Q: What does r2SCAN give for the (11-20) surface of millerite (NiS) in R3m (9.4 Å film) (remark: doubtful)?
A: The density of states within about 0.2 eV of the Fermi level is 0.400 states/eV per atom.

Task: estimate the r2SCAN result for the tetragonal Ti$_4$ZrN$_5$ (001) surface in I4/m, No. 87 (4.3 Å film) (remark: doubtful).
Answer: density of states within about 0.2 eV of the Fermi level 0.481 states/eV per atom

Q: What does PBE give for the C54 TiSi$_2$ (001) surface in Fddd, No. 70 (10.7 Å film)?
A: The density of states within about 0.2 eV of the Fermi level is 0.616 states/eV per atom.

Q: What does r2SCAN give for the (10-10) surface of LiC6 in P6/mmm (7.5 Å film)?
A: The density of states within about 0.2 eV of the Fermi level is 0.284 states/eV per atom.

Task: estimate the LDA result for the orthorhombic GaNi$_2$Sb (100) surface in Pmn2$_1$, No. 31 (7.3 Å film).
Answer: density of states within about 0.2 eV of the Fermi level 0.727 states/eV per atom

Task: estimate the r2SCAN result for the cubic K (110) surface in Im$\bar{3}$m, No. 229 (7.4 Å film).
Answer: density of states within about 0.2 eV of the Fermi level 0.751 states/eV per atom

Task: estimate the PBEsol result for a sheet of TaAsBr in R3m (2 layers).
Answer: density of states within about 0.2 eV of the Fermi level 0.991 states/eV per atom

Task: estimate the PBE result for the hexagonal ZrHf (11$\bar{2}$0) surface in P$\bar{6}$m2, No. 187 (9.6 Å film) (remark: doubtful).
Answer: density of states within about 0.2 eV of the Fermi level 0.890 states/eV per atom

Q: What does PBEsol give for the (11-20) surface of TaNbC2 in P-6m2 (7.6 Å film)?
A: The density of states within about 0.2 eV of the Fermi level is 0.371 states/eV per atom.

Q: What does PBEsol give for the monoclinic MoTiGe$_2$Si$_2$ (100) surface in C2, No. 5 (8.4 Å film)?
A: The density of states within about 0.2 eV of the Fermi level is 0.560 states/eV per atom.

Q: What does BLYP give for B1 ScS?
A: The density of states within about 0.2 eV of the Fermi level is 0.606 states/eV per atom and the mean Fermi velocity is 6.494 10⁵ m/s.

Q: What does r2SCAN give for the orthorhombic WNbSi$_4$ (100) surface in Cmmm, No. 65 (6.9 Å film)?
A: The density of states within about 0.2 eV of the Fermi level is 0.770 states/eV per atom.